| formula | case | functional | remark | result |
|---|---|---|---|---|
| polar orthorhombic Hf<sub>0.5</sub>Zr<sub>0.5</sub>O<sub>2</sub> (space group 29) with cation-site Sc at 6.25% and compensating O vacancies on 1.56% of the O sublattice | film constrained in plane to the (111) net of the polar phase, biaxially strained by +3%, own lowest-energy orientation, alloy modeled by one Hf<sub>15</sub>Zr<sub>15</sub>Sc<sub>2</sub>O<sub>63</sub> SQS | r2SCAN+rVV10 | - | volume per cation site 34.60 Å³; mean in-plane stress (positive if tensile) 8.2 GPa |
| amorphous SiO<sub>2</sub> film surface with an areal OH density of 4.1/nm² | (3-aminopropyl)triethoxysilane adsorbed, surface cell area 1.45 nm² | ωB97M-V//r2SCAN+rVV10 | not checked against measurements; one patch of a glass that a learned potential made; the slab has a lower form | molecular adsorption energy (negative if bound) -1.76 eV |